First-principles data

hexagonal HfZrSbAs (P-6m2, No. 187) was studied in PET-OMat-S (machine-learned potential), where its modulus of rigidity (Hill average) equals 56.50 GPa, its VRH Young's modulus equals 144.6 GPa, its elastic stiffness coefficient c11 equals 152.4 GPa, its elastic stiffness coefficient c12 equals 78.37 GPa, its elastic stiffness coefficient c13 equals 85.67 GPa and its elastic stiffness coefficient c33 equals 184.4 GPa.

Within DFT-HSE06, monoclinic CdZn5SSe5 (Cm, No. 8) is found to have a unit cell dimension a of 15.03 Å, a cell length b of 4.035 Å and a c-axis lattice parameter of 9.656 Å.

Within r2SCAN+SOC, a Te atom occupying a P lattice site (Te_P) in orthorhombic B2NP (Pmc21, No. 26) (1 in 16) (remark: doubtful: the cell isn't fully relaxed) is found to have a calculated widest gap in the density of states around EF of 1.016 eV and a calculated gap between the highest occupied and lowest unoccupied levels of 0.000 eV.

Within r2SCAN+D3(BJ)+SOC, the (110) surface of Ca4YIn5 (P4/mmm) (10.7 Å film) is found to have a calculated band-gap energy of 0.00 eV.

The (001) surface of HfZrBi (Pnma) (14.2 Å film) was studied in HISS+SOC, where its calculated band-gap energy equals 0.00 eV.

Within DFT-r2SCAN, the (110) surface of cubic TiVRhGa (F-43m, No. 216) (10.8 Å film) is found to have a ⟨dNN⟩ of 2.579 Å, a separation of the film's two opposite outermost atomic planes of 8.883 Å and a shortest nearest-neighbor distance of 2.476 Å.

Within PBEsol+D3(BJ), the (100) surface of orthorhombic KNa2P (Pmmn, No. 59) (9.8 Å film) is found to have a calculated minimum direct energy gap of 0.495 eV.

The (110) surface of cubic ScNi (Pm-3m, No. 221) (8.8 Å film) was studied in DFT-HSE06, where its near-Fermi-level density of states (DOS, window half-width ≈ 0.2 eV) equals 0.437 states/eV per atom.